DFT results

According to r2SCAN, the (010) facet of Ca4RhIn (P-1) has a work function φ of 3.3 eV.
At the ensemble Monte Carlo (on r2SCAN's valleys corrected by HSE06) level, CuGaGeS4 (I-4) shows a drift velocity of electrons in an electric field of 100 kV/cm of 0.73 10⁷ cm/s.
According to r2SCAN, AgCdGaTe3 (C222) has an enthalpy of formation of -0.4 eV per atom.
At the r2SCAN+rVV10 level, the (101) surface of BeSnP2 (I-42d) shows a surface energy of 1.1 J m-2.